Computed values

GGA-PBEsol gives Hf3VN in No. 221 (lattice parameters set to Hf3TiN values) a density of states N(E) averaged over approximately EF ± 0.2 eV of 0.795 states/eV per atom and a largest on-site spin moment of 0.000 μB. DFT-LDA predicts that TiCoSi in P-62m has a density of states N(E) averaged over approximately EF ± 0.2 eV of 0.727 states/eV per atom.